| Crystal | Space group | Case | measured | Theory | Remark | Surface energy per unit area [J m-2] |
|---|---|---|---|---|---|---|
| (11-20)-oriented VGe2Sb surface | R3m | 3.6 Å thin film | - | DFT (r2SCAN) | - | 0.66 |
| (100)-oriented In3NAs2 surface | I-4m2 | 6.1 Å thin film | - | DFT-PBEsol | - | 0.65 |
| (100)-oriented AlSnN2Br surface | I-4m2 | 7.4 Å thin film | - | DFT (LDA) | doubtful: it includes the strain energy of another functional's geometry | 0.88 |
| WCu5 | P6322 | (10-10) surface, 7.7 Å film | - | EAM (force field) | - | 2.06 |
| Ta | Im-3m | (111) surface, 7.6 Å film | Ta (Im-3m): mean surface energy = 2.5 J/m² (solid-vapor, at the melting point) | DFT-PBEsol | - | 3.02 |
| (110)-oriented rock-salt NaCl surface | - | 15.8 Å thin film | NaCl (Fm-3m): surface energy = 0.3 J/m² (in air, splitting) | PET-MAD-S 1.6 (machine-learned potential) | - | 0.39 |
| (010)-oriented Ga2AlAs2Sb surface | Cm | 8.4 Å thin film | - | DFT (LDA) | doubtful: it includes the strain energy of another functional's geometry | 0.75 |
| MgAg | Pm-3m | (110) surface, 9.1 Å film | - | DFT (LDA) | - | 1.05 |
| (001)-oriented rutile-type IrO2 surface | - | 6.3 Å thin film | - | DFT-PBEsol | - | 2.59 |
| (100)-oriented AuIn4 surface | C2/m | 6.1 Å thin film | - | r2SCAN+rVV10 | doubtful: it includes the strain energy of another functional's geometry | 0.62 |
| Cs2ScInF6 | Fm-3m | (110) surface, 6.7 Å film | - | DFT-PBE | - | 0.09 |
| (100)-oriented Ta2O5 surface | Pmmn | 3.8 Å thin film | - | DFT-PBEsol | - | 0.63 |
| (0001)-oriented β-Si3N4 surface | - | 4.4 Å thin film | Si3N4 (phase not stated): mean surface energy = 1.8 J/m² (clean powder) | DFT-PBEsol | - | 3.03 |
| (100)-oriented Ti4O5 surface | I4/m | 6.6 Å thin film | - | MACE-MPA-0 (machine-learned potential) | - | 1.19 |
| (001)-oriented C49 HfGe2 surface | - | 7.5 Å thin film | - | DFT-PBEsol | - | 1.36 |
| (11-20)-oriented wurtzite InAs surface | P63mc | 4.3 Å thin film | InAs (F-43m): surface energy = 0.43 J/m² (single crystal, (110) face, indentation) | PBEsol+D3(BJ) | doubtful: it includes the strain energy of another functional's geometry | 0.65 |
| MgAu2PbSn2 | R3m | (11-20) surface, 9.2 Å film | - | MACE-MPA-0 (machine-learned potential) | - | 0.52 |
| InGaAsBi | R3m | (11-20) surface, 6.6 Å film | - | DFT-PBEsol | - | 0.48 |
| (10-10)-oriented h-MgO surface | P63/mmc | 18.1 Å thin film | MgO (Fm-3m): mean surface energy = 1.2 J/m² (approximate) | RPBE | doubtful: it includes the strain energy of another functional's geometry | 0.94 |
| (001)-oriented ordered Sc0.5In0.5N surface | I41/amd | 4.5 Å thin film | - | DFT (LDA) | - | 1.21 |
| (110)-oriented CrTaO4 surface | I41md | 9.3 Å thin film | - | PBE+U | doubtful: it includes the strain energy of another functional's geometry | 1.13 |
| CdHfO3 | R3c | (11-20) surface, 11.0 Å film | - | DFT-PBEsol | - | 1.25 |
| wurtzite InP | P63mc | (11-20) surface, 8.4 Å film | InP (F-43m): surface energy = 0.86 J/m² ((110) face, fracture surface energy) | DFT (r2SCAN) | - | 0.64 |
| TlBiSeTe | R3m | (11-20) surface, 6.5 Å film | - | DFT (LDA) | doubtful: it includes the strain energy of another functional's geometry | 0.55 |
| AuCu4 | R-3m | (10-11) surface, 9.2 Å film | Cu0.8Au0.2 (alloy): mean surface energy = 1.16 J/m² (1123 K) | DFT (LDA) | - | 1.52 |
| (10-10)-oriented hcp Y surface | - | 15.6 Å thin film | - | DFT-PBEsol | - | 1.06 |
| (11-20)-oriented trigonal SrGe2 surface | - | 10.3 Å thin film | - | revTPSS | doubtful: it includes the strain energy of another functional's geometry | 0.64 |
| CGeSi6 | P3m1 | (11-20) surface, 5.5 Å film | - | PET-MAD-S 1.6 (machine-learned potential) | - | 1.02 |
| InAl2As2Sb | Imm2 | (100) surface, 6.3 Å film | - | DFT-PBEsol | - | 0.66 |
| (001)-oriented Cu2Sb surface | P4/nmm | 6.2 Å thin film | - | DFT-PBE | - | 0.40 |
| (10-11)-oriented hexagonal La2O3 surface | P-3m1 | 11.8 Å thin film | - | DFT (r2SCAN) | doubtful: it includes the strain energy of another functional's geometry | 1.34 |
| (010)-oriented ordered Ta0.5Nb0.5Bi surface | Imm2 | 5.8 Å thin film | - | PET-OMat-S (machine-learned potential) | - | 0.73 |